Computed values

Q: What does r2SCAN+rVV10 give for Rb₄PdP₂Se₈ [P1̄]?
A: The barycentre of the filled part of the Se 4p band referenced to the valence band edge E_v is -2.04 eV.